DFT results

1. Rh2O3(II)-type indium sesquioxide: HSE06@PBE calculated band gap 2.16 eV [experiment: In2O3 (cubic, Ia-3): band gap 2.8 eV (direct)]
2. ZrS2 (zirconium(IV) sulfide), 2D sheet, +4% uniaxial strain along a shortest lattice vector, other dimensions held: HSE06 calculated band gap 2.19 eV
3. CuPt-ordered Ga0.5Al0.5As (R3m, No. 160), at 2 GPa: GW (G₀W₀@PBEsol) calculated band gap 1.85 eV
4. Pb6SeS5 (C2/m, No. 12), +1.5% biaxial strain in the (010) plane: LDA calculated band gap 0.00 eV